crystal; symmetry; system; theory; remark; CBM effective mass [m0]
W3MoO12; P4; -2% biaxial strain in the (001) plane; r²SCAN+rVV10; doubtful; 0.30